Computed values

A Pt_Fe^× center (next to 12 Fe and 2 Pt) in Fe8Pt (No. 139) (27 atoms/cell) was studied in r²SCAN, where its mean outward relaxation of the nearest neighbours around the defect equals 0.027 Å and its largest host-atom relaxation distance equals 0.069 Å.
A V_Sn^× center (site 2 of 2) in TaSn3Se8 (No. 164) (36 atoms/cell) was studied in r²SCAN+D3(BJ), where its mean outward relaxation of the nearest neighbours around the defect equals -0.047 Å and its largest host-atom relaxation distance equals 0.074 Å.
Within r²SCAN, a V_Ir^× center (site 1 of 2) in CrIr3 (No. 59) (32 atoms/cell) is found to have a mean outward relaxation of the nearest neighbours around the defect of -0.025 Å and a largest host-atom relaxation distance of 0.054 Å.
Within r²SCAN, a V_As^× center (site 2 of 2) in Rb2Cd5As4 (No. 63) (44 atoms/cell) is found to have a mean outward relaxation of the nearest neighbours around the defect of -0.292 Å and a largest host-atom relaxation distance of 1.039 Å.
A V_As^× center (site 2 of 4) in In2Al3PAs4 (No. 44) (30 atoms/cell) was studied in r²SCAN, where its mean outward relaxation of the nearest neighbours around the defect equals -0.233 Å and its largest host-atom relaxation distance equals 0.548 Å.
A V_Te^× center (next to 1 Mg, 2 Pb and 3 Sn) in MgPbSn2Te4 (No. 10) (32 atoms/cell) was studied in r²SCAN, where its mean outward relaxation of the nearest neighbours around the defect equals -0.127 Å and its largest host-atom relaxation distance equals 0.519 Å.
A V_Mn^× center in UMnO4 (No. 74) (24 atoms/cell) was studied in GGA-PBEsol, where its mean outward relaxation of the nearest neighbours around the defect equals 0.158 Å and its largest host-atom relaxation distance equals 0.222 Å.
Within GGA-PBEsol, a V_Ge^× center (site 2 of 2) in ScGeSbTe4 (No. 1) (28 atoms/cell) is found to have a mean outward relaxation of the nearest neighbours around the defect of 0.037 Å and a largest host-atom relaxation distance of 1.075 Å.